Q: What does r2SCAN+rVV10 give for a surface Ge atom (bonded to H and 2 Ge, and to Zn of the adsorbate; 1.4 Å below the adsorbate-free surface's top heavy atom) beside reacted ZnEt2 (split into C2H5Zn (on Ge and O) and C2H5 (on Si)) on Si0.5Ge0.5(100) surface with OH bound to the Si atom and H to the Ge atom of each dimer, on alternating sides of the row (coverage 0.82 per nm²) (remark: one random arrangement of the alloy; other products may be lower)?
A: The Ge–H bond length is 1.55 Å, the shortest Ge–Ge bond length is 2.44 Å, the largest bonded Ge–Ge distance is 2.45 Å and the distance from surface Ge to the bonded Zn atom of the adsorbate is 2.34 Å.